Calculated properties

According to r²SCAN+rVV10, InGaS2 (space group P-6m2) has a calculated electronic band gap of 1.4 eV.